{"compound": "W2Ti", "space_group": "Fd-3m", "system": "vanadium-for-titanium substitution, 1/8 substitution", "method": "LDA", "remark": "doubtful: it includes the strain energy of another functional's geometry", "substitutional energy [eV]": 1.14}
{"compound": "MoSc5N6", "space_group": "C2/m", "system": "fluorine-for-nitrogen substitution (F_N) (site 2 of 2), 1/18 substitution", "method": "r²SCAN+D3(BJ)-ATM", "remark": "doubtful: it includes the strain energy of another functional's geometry", "substitutional energy [eV]": -1.71}
{"compound": "InK6Te4Cl", "space_group": "P63mc", "system": "antimony-for-tellurium substitution (Sb_Te) (4-fold site), 1/8 substitution", "method": "r²SCAN+D3(BJ)-ATM", "substitutional energy [eV]": 2.31}
{"compound": "SrB2F8", "space_group": "C2/m", "system": "aluminum-for-boron substitution (Al_B), 1/8 substitution", "method": "r2SCAN", "remark": "doubtful", "substitutional energy [eV]": -2.02}
{"compound": "Ru2ZrBa3O9", "space_group": "P63/mmc", "system": "bismuth-for-ruthenium substitution (Bi_Ru), 1/4 substitution", "method": "r2SCAN", "substitutional energy [eV]": 1.54}
{"compound": "wurtz-stannite ZnCu2SiS4", "system": "platinum-for-zinc substitution (Pt_Zn), 1/4 substitution", "method": "r2SCAN", "substitutional energy [eV]": 2.61}
{"compound": "HfSTe", "space_group": "P21/m", "system": "nitrogen-for-sulfur substitution (N_S), 1/8 substitution", "method": "vdW-DF3-opt1", "remark": "doubtful: it includes the strain energy of another functional's geometry", "substitutional energy [eV]": 0.41}
{"compound": "chalcopyrite ZnGeP2", "space_group": "I-42d", "system": "boron-for-germanium substitution (B_Ge), 1/8 substitution", "method": "HSE06", "remark": "doubtful: it includes the strain energy of another functional's geometry", "substitutional energy [eV]": 1.32}
{"compound": "BaSi2", "space_group": "P4332", "system": "Sr substituting for Ba, 1 in 16", "method": "BEEF-vdW", "remark": "doubtful: it includes the strain energy of another functional's geometry", "substitutional energy [eV]": 0.07}
{"compound": "InMgCa", "space_group": "I4/mmm", "system": "cadmium-for-magnesium substitution (Cd_Mg), 1/10 substitution", "method": "r2SCAN", "substitutional energy [eV]": -0.12}
{"compound": "MgLa2HfO6", "space_group": "P21/c", "system": "N substituting for O (site 1 of 3), 1 in 24", "method": "MACE-MPA-0 (machine-learned potential)", "substitutional energy [eV]": 4.89}
{"compound": "Ti3Zr2Si4", "space_group": "P21/c", "system": "germanium-for-silicon substitution (Ge_Si) (next to 1 Si, 5 Ti and 3 Zr), 1/16 substitution", "method": "SevenNet-0 (machine-learned potential)", "substitutional energy [eV]": 0.25}
{"compound": "CsCrSe2", "space_group": "R-3m", "system": "P substituting for Se, 1 in 14", "method": "PBEsol", "substitutional energy [eV]": 1.53}
{"compound": "C14 Cr2Ti", "system": "platinum-for-chromium substitution (Pt_Cr) (6-fold site), 1/24 substitution", "method": "r2SCAN", "substitutional energy [eV]": -1.75}
{"compound": "Ti4SnC2Se", "space_group": "P-6m2", "system": "Hf substituting for Ti (site 1 of 2), 1 in 16", "method": "r2SCAN", "substitutional energy [eV]": 0.13}
{"compound": "D019 Ir3W", "system": "platinum-for-iridium substitution (Pt_Ir), 1/18 substitution", "method": "BEEF-vdW", "remark": "doubtful: it includes the strain energy of another functional's geometry", "substitutional energy [eV]": 0.45}